Simulation summary

Compound  Symmetry  Theory  Volume [Å³/atom]
HfSiW  Fmmm  DFT-PBEsol  15.8